First-principles data

- low-cristobalite SiO2(101) carrying 4.9 single (Q³) SiOH groups per 100 Å², reaction O-WCl5* + NH3 → O-WCl4(NH2)* + HCl (co-reactant's ligand exchange; following O-H* + WCl6 → O-WCl5* + HCl; the grafted W is bonded to one O of the surface), 1.63 nm² cell: r²SCAN+rVV10 zero-point energy correction to the activation barrier from the adsorbed state 0.00 eV, ΔZPE (separated reactants → transition state) 0.07 eV, ZPE(adsorbed pre-reaction complex) − ZPE(separated reactants) 0.08 eV, ΔE_ZPE of reaction, separated products minus separated reactants -0.06 eV
- Ge(111), with one H on each top Ge atom, reaction Ge-H* + AlMe3 → Ge-AlMe2* + CH4 (ligand exchange on a hydrogen-ended surface), 1.25 nm² cell: r²SCAN+rVV10 zero-point energy correction to the activation energy from the adsorbed state 0.01 eV, ZPE(TS) − ZPE(separated reactants) 0.04 eV, ZPE shift of the initial-state adsorption energy (before reaction) 0.03 eV, ZPE contribution to the overall reaction energy, with reactants and products both at infinite separation 0.10 eV
- hydroxylated α-Al2O3(0001), with 15.3 bridging OH per nm², etch step *Al + *OH + HF(g) + H2O(g) → *Al-F + H2O(g) + H2O(g) (HF turning OH into H2O, with H2O as the proton's relay), 1.37 nm² cell: r²SCAN+rVV10 zero-point correction to the activation barrier from the adsorbed state -0.02 eV, ΔZPE of the transition state relative to the separated reactants 0.16 eV, ZPE correction to ΔE_coads of both molecules before reaction 0.18 eV
- Si(111), with one Cl on each top Si atom, etch step F2(g) → F (on its neighbour Si) + F (on the site's own Si), with the surface's Si-Si and Si-Si (the named bond) parted, and Si-Cl formed (the first reaction of F2 near the Si-Si back bond of (*Si)2SiCl2; once the site has reacted with 1 Cl2), 1.15 nm² cell: r²SCAN+rVV10 (remark: a structure isn't fully relaxed; an adsorbed atom starts beneath the surface; includes the strain of a crowded layer) zero-point correction to the activation barrier from the adsorbed state -0.03 eV, ΔZPE of the transition state relative to the separated reactants -0.02 eV